Computed values

Within r²SCAN, the silicon-containing Σ = 3 (110) twist boundary in body-centred cubic Mo (1.19 solute atoms/nm²) (remark: this method missed its lab check) is found to have a min. E_seg, E(most stable segregation site) − E(most stable site in bulk Mo) of -0.13 eV.